crystal & symmetry & case & experiment & method & calculated band gap [eV] \\
\hline
BiSbTe3 & - & two-dimensional structure, +3% biaxial strain in its plane & - & r2SCAN meta-GGA & 0.71 \\
PbTi2HfS6 & P4/mmm & - & - & DFT (PBE) & 0.00 \\
Al3PAsSb & P3m1 & +0.75% shear strain between [0001] and [11-20] & - & PBE0@PBE & 1.75 \\
GaAlNP & Pmm2 & -1.5% uniaxial strain along [100] & - & DFT (PBEsol) & 0.00 \\
O3-NiO2 & - & -1.2% biaxial strain in the (0001) plane & - & PBE+D3(BJ) & 0.98 \\
AuTlSe2 & I-4m2 & +1% biaxial strain in the (001) plane, other dimensions held & - & LAK & 0.00 \\
ZrHfSe4 & P-4m2 & - & - & GW (G0W0 from PBE) & 0.77 \\
LiBiO3 & R-3c & -1% biaxial strain in the (0001) plane & unstrained LiBiO3 (Pccn): optical gap 1.7 eV (diffuse reflectance) & HSE06@PBE & 1.75 \\
CaZrO3 & P3m1 & +1% biaxial strain in the (0001) plane & - & GW (G0W0 from PBE) & 5.32 \\
Li2CoRhO4 & C2/m & -1.5% biaxial strain in the (100) plane & - & DFT-LDA & 0.73 \\
Al2PSb & R3m & - & - & RPBE & 0.43 \\
In3PAsSb & Imm2 & - & - & HSE06 hybrid DFT & 0.40 \\
In4NPAs2 & Cm & - & - & DFT (PBEsol) & 0.00 \\
NiHfF6 & Fm-3m & - & - & DFT-LDA & 0.92 \\
Be2YN2Cl & P-6m2 & - & - & MS2 & 1.34 \\
Tl3Al & P-6m2 & at 0.5 GPa & - & DFT-LDA & 0.00 \\
MgCdZn2Te4 & Cm & -1.5% biaxial strain in the (001) plane & - & GLLB-SC & 2.10 \\
ordered Mg0.2Zn0.8S & R3m & -3.6% uniaxial strain along [11-20], other dimensions held & - & PBE0 & 4.17 \\
zinc-blende AlP & F-43m & -0.75% uniaxial strain along [001] & unstrained AlP (F-43m): band gap 2.5 eV (300 K) & HSE06 hybrid DFT & 2.25 \\
HgZnAsI & P3m1 & - & - & HSE06 hybrid DFT & 0.57 \\
Ti2IrPdSi4 & Pm & -0.75% uniaxial strain along [010] & - & DFT (PBE) & 0.00 \\
SiSSe & P3m1 & - & - & GW (G0W0 from PBE) & 1.42 \\
PbTiO3 & R32 & - & - & HSE06 hybrid DFT & 1.42 \\
NbSn2Se6 & C2/m & on the lattice of NbPt2Se6 & - & PBE+D3(BJ) & 0.00 \\